- Si(100)-(2×1), with one Cl on each dimer atom, reacted Hf(OMe)4 (turned into C4H12Cl2HfO4 (with Cl2 from the slab, on Si)), coverage 0.85 per nm²: r2SCAN on r2SCAN+rVV10 geometries (remark: other products may be lower) shift of the vacuum level by the adsorbate (relative to the adsorbate-free surface) -0.55 eV
- wurtzite-type Al$_{0.75}$Sc$_{0.25}$N doped with magnesium on 2.08% of the cation sites and oxygen on 2.08% of the anion sites, fully relaxed, single Al$_{35}$Sc$_{12}$MgN$_{47}$O SQS: r²SCAN (remark: not checked against measurements) lattice constant a 3.225 Å, lattice constant c 5.019 Å
- neutral Be atom interacting with a neutral Cd atom in vacuum, lowest-energy state found, zero impact parameter, as a function of c.m. collision energy: scalar-relativistic LDA (remark: not checked against measurements) distance of closest approach (at 1000 eV) 0.3627 Å, distance of closest approach (at 3000 eV) 0.2256 Å
- gaseous BiBr2, name: bismuth dibromide: ωB97X-D3(BJ) Bi-Br distance (center to ligand) 2.551 Å, Br-Bi-Br angle 99 degrees
- gaseous W(CO)5(CNMe), name: pentacarbonyl(methyl isocyanide)tungsten: ωB97M-V//ωB97X-D3(BJ) W 5d share of the orbital emptied by vertical ionization 62 %, O 2p share of the orbital emptied by vertical ionization 18 %, C 2p share of the orbital emptied by vertical ionization 14 %, N 2p share of the orbital emptied by vertical ionization 5 %, root-mean-square radius of the orbital emptied by vertical ionization 2.0 Å
- amorphous SiO$_{2}$ surface with 4.1 OH groups per nm², band of the symmetric C-H stretch of CH2 bonded to two C (mixed with the symmetric C-H stretch of CH2 bonded to C and Si; one mode per cell) at the reacting site after the step O-H* + Si(nPr)Cl3 → O-Si(nPr)Cl2* + HCl, 1.5 nm² surface cell: PBEsol (remark: not checked against measurements; one small patch, and a learned potential made the glass; the product may have lower forms; rough, from few k-points) infrared intensity (per cell, summed over both in-plane directions) 24 km/mol
- a Ge dangling bond (backed by three Ge) near the interface of GeO2 on Ge(001), 1.5 Å into the Ge from interface 2, total charge 0, reaction: Ge• + HF → Ge-F + H: LC-ωPBE (remark: one path at one site in one model; the released atom ends up bonded, not free; more than one step, with one saddle converged; not checked against measurements) reverse barrier 0.71 eV
- neutral Ag atom interacting with a neutral Ba atom in vacuum, zero of energy at infinitely separated atoms, lowest electronic state obtained: scalar-relativistic PBE0 (remark: not checked against measurements) interaction energy (1.4 Å apart) 48.79 eV, interaction energy (1.5 Å apart) 32.33 eV, interaction energy (1.6 Å apart) 21.48 eV, interaction energy (1.8 Å apart) 9.450 eV, interaction energy (2 Å apart) 3.906 eV, interaction energy (2.2 Å apart) 1.195 eV